Task: estimate the rev-vdW-DF2 result for TaMoSe2Te2 (space group P3m1) (+2.4% biaxial strain in the (0001) plane).
Answer: lattice constant a 3.573 Å, lattice constant c 13.36 Å, density 7.756 g/cm³, mean distance to the nearest neighbour 2.660 Å, shortest distance from Mo to its first shell of neighbours 2.591 Å and longest distance from Mo to its first shell of neighbours 2.751 Å